Simulation summary

Interstitial Al at the 1/2⟨110⟩ edge dislocation in Al [Fm-3m] (Burgers vector 1/2⟨110⟩, line along ⟨112⟩, glide plane (111), one defect per 9.8 Å of line) was studied in DFT-PBEsol, where its distance of its best site from the core's centre equals 1.2 Å and its excess Voronoi volume of its best site in the clean core equals 4.2 %.